- MgRh$_3$In$_2$ (space group P$\bar{3}$m1, No. 164), point defect Pb$_{\mathrm{In}}$, 1/12 substitution: MS-B86bl density of states within about 0.4 eV of the Fermi energy 0.270 states/eV per atom